Computed values

crystal  space group  system  method  remark  result
Mn-doped monoclinic HfO2 (P21/c) with Mn on 6.25% of cation sites and charge-compensating vacancies on 3.12% of O sites  -  fully relaxed, single Hf30Mn2O62 SQS  r2SCAN  not checked against measurements  pseudocubic lattice parameter, shortest axis 5.123 angstrom; intermediate pseudocubic lattice constant 5.158 angstrom; longest pseudocubic lattice constant 5.302 angstrom
amorphous In-Zn oxide (In:Zn = 1:1)  -  O atom (neighbours Zn at 1.87 Å (which has 4 O), Zn at 1.91 Å (4 O), In at 2.00 Å (5 O)), defect-free, quenched sample 1  LAK ΔSCF on r²SCAN geometries  not checked against measurements; a learned potential made the glass  ΔBE(O 1s) relative to the O mean in the defect-free film -0.17 eV
amorphous Si3N4 film surface with NH2 and NH site densities of 4.3 and 4.3 nm⁻², respectively  -  full inhibitor layer of ethanol (bound by EtOH → C2H5O* + H*, opening a bond of the surface), 1.16 nm² surface unit cell, packing density 1.7 molecules/nm²  optB88-vdW//r²SCAN+rVV10  r2SCAN+rVV10 missed its lab check on layers' densities and losses; one more molecule would fit; one patch of a glass that a learned potential made; sensitive to the site; the slab has a lower form; this layer may not form  mean ΔEr per molecule -1.67 eV; adsorption reaction energy of the weakest-bound molecule in the layer (negative = exothermic) -1.64 eV
second transition state in the aqueous cleavage of the Ge-Ge bond of GeH2(GeH3)-GeH3 (a cluster model of germanium) by OH⁻  -  3 further explicit waters, etchant at 1 mol/L, direct path with no adduct; at this point: H transfer  ωB97M-V/SMD//B3LYP-D4  -  IAO atomic charge at the Ge centre 0.67 e; intrinsic atomic orbital (IAO) charge of the departing germanium -0.04 e
cubic ScB12  -  -  rev-vdW-DF2  not checked against measurements  formation enthalpy at 298 K including harmonic vibrational contributions -0.231 eV/atom
α-Al2O3  R-3c  N on O's site, charge +2, spin 1/2, about C1 symmetry, nucleus: Al with 6 O at 1.84 to 2.04 Å, 2.88 Å from the atom with the most spin  HSE06  the isotropic part lacks core polarization  isotropic component of the aluminum-27 hyperfine interaction 13.4 MHz; b(²⁷Al) = (A∥ − A_iso)/2 2.08 MHz
Co at the Ir/TiN coincidence phase boundary with (111) planes facing each other and Ti-terminated TiN  -  areal solute density 1/1.02 nm⁻², commensurate 16:13 surface cells, θ = 13.9°, ε(TiN) = 0.8%, 0.8%  PBEsol  the same calculation in r2SCAN missed its lab check; an idealized interface, with no sites tried inside the TiN; the conductor would break within itself first  change in ideal work of separation per segregant atom, Rice-Wang thermodynamic model, segregant on the Ir fracture surface (negative if embrittling) -0.04 eV
an isolated pair of neutral Ge and Se atoms  -  lowest electronic state found, relative to the separate atoms  scalar-relativistic Hartree-Fock  not checked against measurements  pair potential V(r) at r = 0.25 Å 11017.5 eV; pair potential V(r) at r = 0.3 Å 7180.3 eV; pair potential V(r) at r = 0.35 Å 4757.8 eV; pair potential V(r) at r = 0.4 Å 3309.5 eV; pair potential V(r) at r = 0.45 Å 2382.7 eV; pair potential V(r) at r = 0.5 Å 1730.6 eV
bare W(110) surface  -  WCl5 adsorbed, A = 1.13 nm² per cell  transition-state theory on rev-vdW-DF2//r²SCAN+rVV10  this method missed its lab check on desorption; a lower, reacted state exists  Ea(molecular desorption, 250 °C) in the Arrhenius rate law 5.55 eV; decadic logarithm of the molecular desorption rate constant in s⁻¹ at 150 °C -47.7; decadic logarithm of the molecular desorption rate constant in s⁻¹ at 250 °C -35.1; decadic logarithm of the molecular desorption rate constant in s⁻¹ at 350 °C -26.5; decadic logarithm of the molecular desorption rate constant in s⁻¹ at 450 °C -20.3
diamond cubic Si  Fd-3m  Al on Si's site next to Al on Si's site, charge -1, spin 1/2, about D3d symmetry, nucleus: Si with 4 Si at 2.34 to 2.36 Å, 3.89 Å from the atom with the most spin, mean of 12 alike  HSE06  the isotropic part lacks core polarization  eigenvalue of A(²⁹Si) closest to zero 1.07 MHz; middle principal silicon-29 HFC value by magnitude 1.23 MHz; ²⁹Si A-tensor eigenvalue of greatest magnitude 1.52 MHz
a-InGaZnO4 (6.9 OH/nm²)  -  N atom (bonded to 2 C and Sn, and to Ga of the surface; one of 2 alike) of intact adsorbed Sn(NMe2)4, θ = 0.86 nm⁻²  r²SCAN ΔSCF on r²SCAN+rVV10 geometries  not checked against measurements; one small patch, and a learned potential made the glass; the surface is metastable, as it has a lower form; at best metastable, as a reacted form is lower  N 1s core-level shift (CLS) referenced to N with 2 C and one Sn as bonded neighbors in the isolated Sn(NMe2)4 molecule 0.42 eV; initial-state N 1s binding-energy shift vs. N bound to 2 C and Sn in gas-phase TDMASn 1.69 eV; final-state (screening) part of the N 1s shift (relative to N bonded to 2 C and Sn in gaseous Sn(NMe2)4) -1.27 eV
additional O atom in a-Ru37Ta37N26  -  avg. over cells, w/o tunneling  PBEsol + harmonic transition-state theory on rescaled r²SCAN geometries and vibrations  not checked against measurements; an unconverged hop may be higher; for H in metallic glasses such barriers are mostly above the measured ones; a learned potential made the glass; may be off by several orders of magnitude  log₁₀[D(25 °C)/(m²/s)] -46.8; log₁₀[D(100 °C)/(m²/s)] -38.8; log₁₀[D(400 °C)/(m²/s)] -24.5